Simulation summary

HSE06 ΔSCF on r2SCAN geometries gives the H–N complex (H_i–N_S) in 2H-tungsten(IV) sulfide [P63/mmc, No. 194] (2H polytype, at the measured lattice, charge 0, atom: S with 3 W at 2.40 to 2.42 Å, 3.1 Å from the defect) (remark: such values missed their lab check, which had only other elements) a S 2p core-level shift relative to the perfect crystal of -0.04 eV.